Simulation summary

crystal, symmetry, method, E_form [eV per atom]
TiMoCu2, P-6m2, DFT (PBE), 0.22